First-principles data

- SmSnO (P4/nmm), on the lattice of LuSnO: HSE12s net spin moment 1.68 μ_B/atom
- Ni3AuAl2 (P6/mmm), on the lattice of Ni3AuIn2: PBEsol (remark: doubtful) net spin moment 0.00 μ_B/atom